Calculated properties

Within DFT (r2SCAN), Cs₂C₂O₄ (No. 14) (remark: without LO-TO splitting) is found to have a top optical phonon of 1594 cm-1.
Within DFT (r2SCAN), YCuSnSe₃ (No. 63) (remark: has imaginary modes; without LO-TO splitting) is found to have a top optical phonon of 202 cm-1.
PtSnO₄ (No. 10) was studied in DFT (r2SCAN) (remark: without LO-TO splitting), where its top optical phonon equals 786 cm-1.
Within r²SCAN+rVV10, tetragonal CsPbBr₃ (remark: has imaginary modes; without LO-TO splitting) is found to have a top optical phonon of 158 cm-1.
Within DFT (r2SCAN), Li₆MoN₄ (No. 137) (remark: without LO-TO splitting) is found to have a top optical phonon of 885 cm-1.
Within DFT (r2SCAN), β-CoSn₃ (remark: without LO-TO splitting) is found to have a top optical phonon of 207 cm-1.
CsCu2Br3 (Cmcm) was studied in r²SCAN+rVV10 (remark: has imaginary modes; without LO-TO splitting), where its top optical phonon equals 191 cm-1.
Y₂TeO₆ (No. 150) was studied in DFT (r2SCAN) (remark: has imaginary modes; without LO-TO splitting), where its top optical phonon equals 761 cm-1.
Within DFT (r2SCAN), LaPtSbO₆ (No. 149) (remark: without LO-TO splitting) is found to have a top optical phonon of 678 cm-1.
Sr₂Cu₂S₃ (No. 12) was studied in DFT (r2SCAN) (remark: without LO-TO splitting), where its top optical phonon equals 309 cm-1.
CaY₄Si₃O₁₃ (No. 173) was studied in DFT (r2SCAN) (remark: without LO-TO splitting), where its top optical phonon equals 1050 cm-1.
SrCa₂F₆ (No. 139) was studied in DFT (r2SCAN) (remark: without LO-TO splitting), where its top optical phonon equals 412 cm-1.
K3Na4Si3(BF4)F18 (Imm2) was studied in DFT (r2SCAN) (remark: has imaginary modes; without LO-TO splitting), where its top optical phonon equals 1105 cm-1.
hexagonal BaH₂ was studied in DFT (r2SCAN) (remark: has imaginary modes; without LO-TO splitting), where its top optical phonon equals 960 cm-1.
Within DFT (r2SCAN), montebrasite (LiAl(PO₄)(OH)) (remark: without LO-TO splitting) is found to have a top optical phonon of 3550 cm-1.
Within DFT (r2SCAN), Na₃MoO₄F (No. 62) (remark: without LO-TO splitting) is found to have a top optical phonon of 934 cm-1.